First-principles data

compound; space group; case; functional; work function [eV]
IrNiSi2; Pmn21; (100) surface, 3.5 Å film; LDA; 4.67